{"formula": "YPb2", "sg": "Cmce", "experimental value": "YPb2 (phase not stated): formation enthalpy -111.7 kJ/mol (direct isoperibol calorimetry)", "xc": "DFT-PBEsol", "enthalpy of formation [eV atom⁻¹]": -0.35}